r²SCAN+U predicts that SrCu2GaF8 (P-1) has a volume per atom of 13.3 Å3/atom.
r2SCAN predicts that Ti3Zn2In2 (Cmmm) has a volume per atom of 17.3 Å3/atom.
r²SCAN+rVV10 gives C$_{18}$H$_{17}$ClN$_2$O$_2$ (P$\bar{1}$, triclinic) a volume per atom of 9.3 Å3/atom.
r²SCAN+rVV10 gives BaPb$_4$Te$_5$ (Immm, orthorhombic) a volume per atom of 36.0 Å3/atom.